| compound | symmetry | theory | mean separation ⟨d⟩ between lutetium and its 6 closest neighbors [Å] |
|---|---|---|---|
| monoclinic TaLuS4 | #10 | HSE06+D3 | 2.645 |